Calculated properties

Compound, Space group, Functional, Transverse sound velocity vt of the polycrystalline aggregate [km/s], θD from the mean sound velocity [K], lab value
cubic ZrO2, #225, DFT (PBEsol), 4.187, 630.0, "ZrO2 (phase not stated): transverse speed of sound = 3660 m/s (ceramic, sample density 5.70 g/cm3)"
ordered Hf0.5Zr0.5N, #8, SevenNet-l3i5 (machine-learned potential), 3.449, 500.8, -
Al3P2As, #156, r2SCAN meta-GGA, 4.176, 498.4, -
cinnabar-type CdTe, -, r2SCAN meta-GGA, 1.694, 179.0, "CdTe (F-43m): Debye temperature = 164 K (from elastic constants); CdTe (zincblende, F-43m): transverse speed of sound = 1.7 km/s (300 K)"